Simulation summary

Formula & Space group & System & Theory & Remark & Result \\
\hline
Ca3ZnMnO6 & R-3c & Cu substituting for Zn, 1 in 4 & DFT-PBEsol & not the ground state & net spin moment of the cell 11 μB; largest spin moment on one atom 2.470 μB \\
K2IrBr6 & C2/m & (001) surface, 11.9 Å film & DFT-HSE06 & doubtful & computed band gap 0.9 eV \\
Zr₃AlCN & P3̄m1 & point defect Ta_Zr (next to 3 C), 1 in 18 & MS-B86bl & - & density of states within about 0.4 eV of the Fermi level 0.367 states/eV per atom \\
Rb2PdF2Cl2 & Pmm2 & neutral Cl interstitial, 28-atom cell & DFT (LDA) & - & computed widest gap near the Fermi level 1.366 eV; computed gap between filled and empty levels 0.000 eV \\
TaWS4 & P-6m2 & neutral W vacancy, 24-atom cell, from the pure elements & rev-vdW-DF2 & - & defect formation energy 6.1 eV \\
Ag₃PSe₄ (100) & Pmn2₁ & 7.8 Å film & rVV10 & - & ionization energy 5.5 eV \\
TiRhCoSn (110) & F4̄3m & 4.4 Å film & DFT-r2SCAN & not the ground state; doubtful & work function 4.4 eV \\
AuCu₅Sn₅Bi & P1 & neutral point defect V_Sn (site 1 of 5), 24-atom cell & DFT-r2SCAN & - & density of states within about 0.4 eV of the Fermi level 0.360 states/eV per atom \\
Ag3Sn & I4/mmm & (100) surface, 8.4 Å film & BLYP & - & work function 4.0 eV \\
delafossite copper indium oxide & - & point defect S_O, 3.12% S & DFT-HSE06 & - & lattice constant a 3.327 Å; lattice constant c 17.47 Å; mean distance from the doped site to its nearest neighbour 2.012 Å; change in volume per atom 1.742 % \\
SrCuInSe₃ (010) & P2₁/m & 4.0 Å film & DFT-PBEsol & - & ionization energy 5.2 eV \\
ZrTiAs₂TeSe & Imm2 & - & DFT-r2SCAN & - & volume 21 Å³/atom \\
Zn₂TeSe & Pmc2₁ & - & WC & - & volume 25 Å³/atom \\
HfTiZnGa & I4̄m2 & neutral point defect V_Hf, 32-atom cell, from the pure elements & AM05 & doubtful: it includes the strain energy of another functional's geometry & defect formation energy 2.2 eV \\
Bi2Sb2S3Se3 & Pmc21 & sheet, 1 layer & rVV10 & - & computed smallest direct gap 1.056 eV \\
MgCdHg₂Te₄ & P4̄2m & point defect Ga_Cd, 1 in 4 & rSCAN & doubtful: it includes the strain energy of another functional's geometry & substitution energy 1.1 eV \\
Ga₂B₄As₃Sb₃ & P3m1 & neutral point defect V_As (next to 1 B), 36-atom cell, from the pure elements & DFT-PBEsol & - & defect formation energy 2.2 eV \\
Cs₂CdGeTe₄ (100) & I4̄2m & 9.0 Å film & WC & - & ionization energy 5.1 eV \\
ScTi₄Rh₅ & P4/mmm & - & PET-MAD-S 1.6 (machine-learned potential) & without LO-TO splitting & top optical phonon 275 cm-1 \\
Ga₃AlBAs₅ & Imm2 & - & MACE-MPA-0+D3(BJ) (machine-learned potential) & - & volume 21 Å³/atom \\
TiVGe & P4/nmm & - & r2SCAN+D3(BJ) & - & density of states within about 0.2 eV of the Fermi level 0.532 states/eV per atom \\
NiCuIn₄ (101) & P4/mmm & 14.3 Å film & DFT-r2SCAN & - & mean distance to the nearest neighbour 2.660 Å; distance between the film's outermost nuclei 12.54 Å; shortest distance between two atoms 2.621 Å \\
KNa₂VO₄ (100) & I4̄2m & 11.5 Å film & r2SCAN+rVV10 & - & surface energy 0.7 J/m2 \\
CrMnNi₄ & Amm2 & - & BEEF-vdW & doubtful: it includes the strain energy of another functional's geometry & energy of formation 0.1 eV/atom \\